Computed values

According to GAM, CsMg2I5 (C2) has an electron effective mass of 0.33 m₀.